First-principles data

| Compound | Symmetry | Case | Theory | Remark | Result | expt. |
|---|---|---|---|---|---|---|
| Au4Cu2Pd3In3 | P3m1 | - | LDA | - | density of states within about 0.4 eV of the Fermi level 0.481 states/eV per atom | - |
| Mo3P | I-42m | -1.6% uniaxial strain along [100] | BLYP | - | density of states within about 0.4 eV of the Fermi level 0.701 states/eV per atom | - |
| Ti3CuAl2 | P2/m | - | WC | - | density of states within about 0.4 eV of the Fermi level 0.953 states/eV per atom | - |
| Zr2WVO8 | Cmmm | (001)-plane biaxial strain: -0.5% | r2SCAN | - | density of states within about 0.4 eV of the Fermi level 0.302 states/eV per atom; spin polarisation near the Fermi level 70.65 %; largest spin moment on one atom 1.925 μB; energy relative to the unstrained cell 0.675 meV/atom; mean in-plane stress, positive in tension -1.741 GPa | - |
| ordered TiGe0.5Si1.5 | P2/c | (001)-plane biaxial strain: +2% | PBE | - | density of states within about 0.4 eV of the Fermi level 0.371 states/eV per atom | - |
| MnTe | Cmcm | uniaxial strain ε = -3% along [010] | PBEsol | - | density of states within about 0.4 eV of the Fermi level 0.724 states/eV per atom; largest spin moment on one atom 3.447 μB; energy relative to the unstrained cell 4.160 meV/atom; uniaxial stress, positive in tension -1.903 GPa | unstrained MnTe (NiAs type, P63/mmc): ordered moment = 5 μB (for Mn) |
| Sb3Te4 | P63/m | - | PBE | doubtful | density of states within about 0.4 eV of the Fermi level 0.443 states/eV per atom | - |
| FeZn13 | C2/m | (001)-plane biaxial strain: +1.5% | r2SCAN | - | density of states within about 0.4 eV of the Fermi level 0.282 states/eV per atom | - |